DFT results

the aqueous oxidation of the Si-Si bond of SiH(SiH3)(OH)-SiH3 (a cluster model of silicon) by ClO⁻, 3 further explicit waters, etchant at 1 mol/L, a second alternative to the lowest path found, multistep oxidation by LC-ωPBE-D3(BJ)/SMD//B3LYP-D4 (remark: this method missed its lab check; only the oxidant's O transfer was searched, and its Cl transfer may be much faster) -> overall free-energy barrier ΔG‡ (25 °C, largest climb from the reactants or any earlier minimum) 70.7 kJ/mol
short-circuited Pt(111)/Hf0.5Zr0.5O2(111)/Pt(111) capacitor with the film in the ferroelectric Pca2_1 phase, 6 cation planes thick, ordered alloy, fcc Pt strained to fit the film, abrupt single-domain model, polarization counted from cubic fluorite, with 1/2 O added and 1/2 H added for each outermost cation at its top interface, polarized toward the top interface by LDA on r2SCAN+rVV10 geometries (remark: not checked against measurements; an electrode reconstructed; an electrode reconstructed in the reference capacitor; includes any change in the interface's reconstruction) -> uncorrected OH incorporation energy at the interface, relative to the stoichiometric interface and to O2 and H2 at 0 K -2.75 eV per OH added
the reaction Ti(CH3)Cl3* → Ti(CH3)Cl2* + Cl* on Al-terminated Al3Ti(110) by RPBE//rev-vdW-DF2 (remark: this method puts whole depositions too far uphill) -> reaction energy relative to isolated adsorbed species, without coadsorbate interactions 0.23 eV
elementary step Rh(acac)(CO)2* → Rh(CH3C(O)CHC(CH2)O)(CO)2* + H* on Al-precovered Rh(211) (5.6 Al/nm²), 1.78 nm² cell, acac: acetylacetonate by harmonic transition-state theory on optB88-vdW//rev-vdW-DF2 (remark: the same calculation in rev-vdW-DF2 missed its lab check on clean surfaces' barriers; it may split as it lands; may be too fast, as any rise to the separated fragments isn't counted) -> log10 of the forward rate constant in s⁻¹ at 200 °C 1.1, log10 of the forward rate constant in s⁻¹ at 300 °C 3.1, log10 of the forward rate constant in s⁻¹ at 400 °C 4.5
a-InGaO (In:Ga = 1:5), Ga atom (bonded to 5 O; 3.79 Å from the defect) at an O vacancy (charge +2; the missing O was bonded to 1 In and 2 Ga; nearest metals Ga at 1.9 Å, In at 2.2 Å, Ga at 2.3 Å, Ga at 3.2 Å and Ga at 3.3 Å) by r2SCAN (remark: such values missed their lab check; a learned potential made the glass) -> ⁷¹Ga QCC (C_Q) 15.4 MHz, asymmetry ηQ of the quadrupole coupling tensor 0.30
amorphous In-Ga oxide (In:Ga = 2:1), O atom (bonded to 4 In at 2.15 to 2.32 Å), defect-free, quenched sample 8 by r2SCAN (remark: such values missed their lab check; a learned potential made the glass) -> ¹⁷O C_Q -2.91 MHz, asymmetry ηQ of the quadrupole coupling tensor 0.37
α-cristobalite SiO2(101) surface with 4.9 single silanol groups per nm², loss peak (mostly the antisymmetric C-H stretch of CH3 bonded to Si) in the infrared difference spectrum (after less before, reacting groups only, field normal to the surface, 20 cm-1 line width) of the step O-SiMe3* + ZnEt2 → O-ZnEt* + SiMe3Et (earlier: SiMe3(NMe2) binds at O-H and loses NMe2 as HNMe2), 1.6 nm² cell by r2SCAN+rVV10 (remark: not checked against measurements; the product may have lower forms) -> magnitude of the negative IR difference peak per cell, as the intensity of one line of equal height 16 km/mol
PF3⁻ + Fe(CO)3 fragmentation channel in DEA to gaseous Fe(CO)3(PF3) by B2GP-PLYP-D3(BJ)//ωB97X-D3(BJ) (remark: not checked against measurements; a ground state's spin is unsure; spin-contaminated) -> thermochemical reaction threshold ΔE(0 K) 2.19 eV
C (space group Fd-3m), S on C's site next to interstitial H, net spin 1 μB at charge 0 and 0 μB at charge -1 by DD-r2SCAN (remark: such values missed their lab check) -> E(q = 0, Req of q = -1) − E(q = 0, Req of q = 0) 0.30 eV, Huang-Rhys parameter for charge state 0, from the relaxed geometry of charge state -1 4.5, ħΩ (charge 0, 0/-1 configuration coordinate) 66 meV, E(q = -1, Req of q = 0) − E(q = -1, Req of q = -1) 0.22 eV, Huang-Rhys parameter for charge state -1, from the relaxed geometry of charge state 0 3.6, ħΩ (charge -1, 0/-1 configuration coordinate) 61 meV
non-crystalline Ga2O3, O atom (bonded to 3 Ga; 3.66 Å from the defect) at an O vacancy (charge +2; the missing O was bonded to 3 Ga; nearest metals Ga at 1.9 Å, Ga at 2.2 Å, Ga at 2.9 Å, Ga at 3.0 Å and Ga at 3.2 Å) by r2SCAN (remark: not checked against measurements; a learned potential made the glass; includes a lasting rearrangement of the glass; without the cell's charged background, about 0.2 eV higher per unit of positive charge; with the core hole its sign may differ) -> initial-state ΔBE(O 1s) vs. the O mean in the defect-free film 0.17 eV, O 1s binding energy shift in the initial-state approximation, relative to the same atom without the defect 0.21 eV
amorphous In-Ga-Zn oxide (In:Ga:Zn = 2:3:1), O atom (bonded to 1 In, 1 Ga and 1 Zn at 1.89 to 2.11 Å), defect-free, quenched sample 6 by HSE06 on r2SCAN geometries (remark: such values missed their lab check; a learned potential made the glass) -> ¹⁷O C_Q 4.99 MHz
reaction Al(CH3)2Cl* → Al(CH3)Cl* + CH3* on Al-terminated RuAl(100) precovered with 1.9 tmm per nm², 1.07 nm² cell, tmm: trimethylenemethane by rev-vdW-DF2 (remark: this method missed its lab check on clean surfaces' barriers; the barrier may be too high, as the path starts above the reactants' lowest state; no saddle, and the path may rise further) -> barrier along the proposed path, relative to the adsorbed reactant 0.96 eV, highest energy on the proposed pathway, relative to the vapor-phase reactant -0.83 eV